PBEsol predicts that PbCu₂O₂ [C2/c] has a calculated density of 8.34 g/cm³ and an energy relative to competing phases of 2 meV atom⁻¹. r2SCAN gives ThSn2O4 [I4/mmm] a magnetization M of 0.00 μ_B/atom. r2SCAN gives a dilute Ga impurity in Y₂Fe₃Si₆ [P3̄m1] a dissolution energy of gallium of 0.19 eV, a gallium solution energy E_sol at saturation of 0.57 eV, a relaxation volume of the Ga solute of 7.1 Å3 and a ΔH_sol(saturation) − ΔH_sol(elemental reference) of 0.38 eV. the study of a defect (r2SCAN, against HSE06's band edges, with one trapped carrier's self-interaction removed) gives Cuᵢ in pyrochlore lutetium pyrogermanate [Fd3̄m] a defect formation energy at mid-gap under the most favorable growth conditions of 3.73 eV and a copper interstitial defect formation energy relative to the pure element, with the Fermi level at midgap of 3.73 eV. r2SCAN gives MnFe₃Si₄ [R3] a volume per atom of 11.1 Å³ per atom. r2SCAN gives Ni₉Cu₃O [P3̄1m] a ΔH_f of -0.07 eV/atom. RPBE gives the (001) surface plane of CrNb₁₄O₁₅ [Pmmm] a RPBE molecular adsorption energy of N₂ of -0.97 eV. r2SCAN+rVV10 gives Zr₂Si₂Te₃Se₄ [P1̄] a volume per atom of 30.6 Å³ per atom. r2SCAN predicts that the (201) surface plane of SrZrVGeO [P4/nmm] (remark: perhaps lowered by a distortion) has a surface energy per unit area of 1.63 J m-2. r2SCAN+U predicts that La2CoSnO6 [P21/c] has a calculated density of 6.97 g/cm³ and an energy relative to competing phases of -5 meV atom⁻¹. r2SCAN gives Pt4GeAs7 [R3] a magnetization M of 0.00 μ_B/atom. PBEsol gives the (110) surface of LiHfAl2 [Fm-3m] a work function Φ of 4.31 eV. r2SCAN predicts that silicon sesquioxide (Si₂O₃) [R3̄c] has a volume per atom of 15.2 Å³ per atom. r2SCAN+rVV10 gives nickel gallium sulfide (NiGa₂S₄) [P3̄m1] a bulk modulus of 46 GPa. r2SCAN+rVV10 gives Rb₂MgCl₄ [I4/mmm] a magnetization M of 0.00 μ_B/atom. r2SCAN predicts that TiNb₄S₄ [C2/m] has a ΔH_f of -1.12 eV/atom.